First-principles data

At the TASK level, BrCl [Cmcm] (-0.5% biaxial strain in the (100) plane) shows a theoretical smallest valence-to-conduction band gap at the same k-point of 2.618 eV. At the EAM (force field) level, TaPt [#51] (-1% uniaxial strain along [001]) (remark: doubtful: it relaxed to a cell whose proportions differ from the given one's by over 8%) shows a lowest zone-centre optic mode frequency (negative when imaginary) of -71.61 cm^-1. At the DFT-r2SCAN level, SrInO6I [P312] (on the lattice of RaInO6I) shows a theoretical VBM–CBM gap of 2.6 eV. According to MACE-MPA-0 (machine-learned potential), yavapaiite-type BaGeP2O8 has a heat of formation of -2.5 eV/atom.